Simulation summary

Compound & Space group & Case & Functional & Remark & Result \\
\hline
BaBi2S4 (0001) & #174 & - & r2SCAN+rVV10 & - & surface formation energy 0.64 J/m² \\
Bi2O2S (bismuth oxysulphide) & #58 & Cr_{Bi} defect & the study of a defect in HSE06 (with r2SCAN's lattice and size correction) & - & defect acceptor charge transition level (CTL) relative to EV from the HSE06 hybrid functional 1.07 eV \\
SmRh3 & #221 & - & r2SCAN & - & cell volume per atom 16.7 Å3/atom \\
Gd2ZrO5 & #63 & - & HSE06 & without LO-TO splitting & highest Γ-point phonon frequency 697 cm^-1 \\
Ag2SiS3 & P21/c & - & a search for surface states (r2SCAN+rVV10) & - & calculated band gap narrowing due to unoccupied surface states 0.00 eV; calculated extension of filled surface states into the gap from the valence band edge 0.00 eV; calculated portion of the bandgap spanned by surface states 0.00 eV \\
Y15IrSi16 & #35 & - & r2SCAN & - & cell volume per atom 21.3 Å3/atom \\
W3GaAl3Ge2 (001) & #5 & - & r2SCAN & - & E_vac − EF 4.36 eV \\
MgHg2Se2S & #36 & - & r2SCAN & - & cell volume per atom 27.1 Å3/atom \\
Sn3O4 (tritin tetraoxide) & #14 & - & r2SCAN+rVV10 & - & modulus of rigidity 35 GPa; Young's modulus (Y) 81 GPa \\
BaGe2 (barium digermanide) & #62 & - & HSE06 & - & magnetic moment per atom 0.00 μB/atom \\
low-temperature Mn4Al11 & - & neutral v_{Mn} defect & r2SCAN & - & total magnetic moment difference (cell with one vacancy minus perfect cell) -4.08 Bohr magnetons \\
Mg2Ga2S5 & P-3m1 & - & r2SCAN+rVV10 & - & magnetic moment per atom 0.00 μB/atom \\